First-principles data

4H-SiC (P63mc), F on C's site next to N on C's site, 4H polytype, charge +1, spin 1/2, on the hexagonal site of C and the quasi-cubic site of C, about C1 symmetry, nucleus: C with 4 Si at 1.88 Å, 4.93 Å from the atom with the most spin; PBEsol on HSE06 geometries (remark: this charge is never the stable one); A_iso(¹³C): 31.8 MHz; ¹³C anisotropic hyperfine parameter b (A∥ = a + 2b): 2.87 MHz; net spin within the atom's Voronoi cell: 0.034 electrons